Calculated properties

Task: estimate the r2SCAN+rVV10 result for Ho3TlTe2 in #71 (remark: 4f levels left out).
Answer: calculated band gap 0.00 eV

Task: estimate the r2SCAN+rVV10 result for Th2N2Te in I4/mmm.
Answer: shear modulus 45 GPa and Young's modulus 115 GPa

Q: What does an optimally tuned hybrid with spin-orbit coupling give for InCd2AgS4 in #8?
A: The calculated band gap is 1.61 eV.

Q: What does r2SCAN+rVV10 give for CdGeSbAs in #9?
A: The volume is 27.9 Å³ per atom.

Q: What does r2SCAN give for Ir3Si in I4/mcm?
A: The spin polarisation of the current, negative for the minority spin is 0.00 %, the lowest plasma frequency of any direction is 2.44 eV, the highest plasma frequency of any direction is 2.82 eV, the resistivity times mean free path is 19.4 10⁻¹⁶ Ω m², the resistivity times mean free path, along the best axis is 18.4 10⁻¹⁶ Ω m² and the resistivity times mean free path, along the worst axis is 19.9 10⁻¹⁶ Ω m².

Q: What does HSE06 give for half-Heusler MgLiP in #216?
A: The calculated least direct gap is 3.32 eV, the density is 1.93 g/cm³ and the energy above competing phases is -87 meV/atom.

Task: estimate the r2SCAN result for the (01-12) surface plane of GdLi3P2 in #164.
Answer: surface energy 0.84 J/m²

Q: What does r2SCAN give for a chlorine interstitial defect (Cl(i)) in ordered Zr0.5Ti0.5N in #166?
A: The volume that one added Cl atom takes up is 24.6 Å³ and the change of the cell's net moment with one Cl atom added is 0.00 μB.

Task: estimate the r2SCAN+U+rVV10 result for the (12-32) surface plane of WMn3O6 in #148 (remark: perhaps lowered by a distortion).
Answer: surface energy 1.15 J/m²

Task: estimate the r2SCAN result for dilute-limit Bi incorporation in ordered Hf0.8Zr0.2N in #87.
Answer: heat of solution of Bi on Zr's site 5.75 eV, heat of solution of Bi on Zr's site at saturation 5.75 eV and change of volume by one atom of Bi on Zr's site 8.9 Å³

Task: estimate the r2SCAN result for Ru2NaGeN in #63.
Answer: shear modulus 44 GPa and Young's modulus 118 GPa

Q: What does HSE06 give for Pb7Ti9O32 in Fmm2 (no spin)?
A: The formation energy is -2.05 eV per atom.